Simulation summary

The (001) surface of RhNi4 [I4/mmm] (8.7 Å film) was studied in r2SCAN meta-GGA, where its mean nearest-neighbour (NN) spacing equals 2.439 Å, its vertical distance between the film's topmost and bottommost nuclei equals 6.949 Å and its shortest interatomic distance equals 2.412 Å.